Calculated properties

Task: estimate the PBE result for hexagonal Ta3MoN4 [#187].
Answer: formation energy per atom -0.92 eV/atom

Q: What does r2SCAN give for monoclinic ScGaB2O6 [#15]?
A: The formation energy per atom is -2.78 eV/atom.

Q: What does r2SCAN+U give for orthorhombic Mn2FeOF5 [#31]?
A: The formation energy per atom is -2.67 eV/atom.

Task: estimate the PBE0 result for monoclinic SmZrF7 [#4].
Answer: formation energy per atom -4.13 eV/atom

Task: estimate the r2SCAN+rVV10 result for rhombohedral ScAl(OH)6 [#146].
Answer: formation energy per atom -2.01 eV/atom

Task: estimate the PBE result for tetragonal Mg9S8F2 [#115].
Answer: formation energy per atom -1.73 eV/atom

Task: estimate the r2SCAN result for rhombohedral Th2Co12Ni5 [#166].
Answer: formation energy per atom -0.07 eV/atom

Task: estimate the r2SCAN result for hexagonal Hf3Nb2GaSn3 [#193].
Answer: formation energy per atom -0.49 eV/atom

Task: estimate the r2SCAN result for Sb2O3 [Pnma].
Answer: formation energy per atom -1.39 eV/atom
In the lab, Sb4O6 (solid I) shows a formation enthalpy of -1417.1 kJ/mol (298 K).

Task: estimate the r2SCAN result for U3Os3Pt2Si [R3m].
Answer: formation energy per atom -0.54 eV/atom

Q: What does r2SCAN give for hexagonal Na2CdSi [#194]?
A: The formation energy per atom is -0.01 eV/atom.

Task: estimate the r2SCAN+U result for NaNiO3 [P2/m].
Answer: formation energy per atom -1.04 eV/atom